With a fit to the RPA's screening (on r²SCAN's bands), we obtain for Nb2O5 (space group C2, #5) a screening parameter of 1.44 Å⁻¹.